Computed values

Mg₂La₃Sb₃O₁₄ (R-3m, rhombohedral) by DFT-r2SCAN => V_zz(La) -9.74 ×10²¹ V/m², lanthanum electric field gradient (EFG) asymmetry parameter 0.85, absolute value of the nuclear quadrupole coupling constant of lanthanum 48.5 MHz, highest-frequency La NQR line 9.60 MHz, V_zz(Sb) -15.9 ×10²¹ V/m², antimony electric field gradient (EFG) asymmetry parameter 0.07